Computed values

We ran DFT-LDA on Rb2TiBr6 (space group I4/m, #87) and found that its cell volume per atom is 28.9 Å^3/atom.

We ran HSE06 hybrid DFT on CrB-type ScSi (at 5 GPa) and found that its cell volume per atom is 17.2 Å^3/atom.